crystal	space group	system	theory	remark	electron effective mass m* [m0]	measured
hexagonal lanthana	P-3m1, #164	-	WC	doubtful	1.37	-
AgHgSI	Pmma, #51	-	PBEsol	doubtful: it relaxed to a cell whose proportions differ from the given one's by over 8%	0.29	-
indium(III) sulfide (In2S3)	R-3c, #167	[11-20]–[1-100] shear strain: +3.6%	HSE06	-	0.11	-
SnHfO4	Cc, #9	-	LDA+U	doubtful: it relaxed to a cell whose proportions differ from the given one's by over 8%	0.91	-
SrAgTeCl	P4/nmm, #129	-	r2SCAN	-	0.25	-
MgCdZnTe3	P63mc, #186	-	HSE06	-	0.13	-
BaAl2HfO6	R-3, #148	-	HSE06	-	0.57	-
ordered Hf0.25Ti0.75O2	Immm, #71	-0.8% uniaxial deformation along [100]	PBEsol	doubtful	0.98	-
Cs2CaMn2Te4	C2/m, #12	(010) biaxial strain, ε_∥ = +2.4%, ε_⊥ = 0	PBEsol	doubtful	3.57	-
wurtzite gallium(III) arsenide	P63mc, #186	(11-20) biaxial strain, ε_∥ = +3%, ε_⊥ = 0	r2SCAN	-	0.03	unstrained GaAs (zinc blende, F-43m): electron mass 0.067 m_e (0 K)
strontium orthovanadate (Sr3V2O8)	R-3m, #166	-	LDA	-	1.81	-
Rb4CuAu3O8	Cm	at 0.5 GPa	PBEsol	-	2.32	-
PbH3F2NOS	P-1, #2	at 0.5 gigapascals	HSE06+D3	-	0.76	-
In3AlP3As	Cm	-	r²SCAN+D3(BJ)	-	0.10	-
Cd7BeS6Se2	P3m1, #156	+2% biaxial strain parallel to (11-20)	TASK	-	0.22	-
Ti3Pt2NiSi3	P3m1, #156	-	HSE06	-	1.48	-